Computed values

## SnGeB$_{4}$O$_{6}$F$_{4}$ (Cm, #8)
RPA@r2SCAN results
mixing energy relative to SnB$_{2}$O$_{3}$F$_{2}$ and GeB$_{2}$O$_{3}$F$_{2}$ in the P31m structure: 1.114 meV atom⁻¹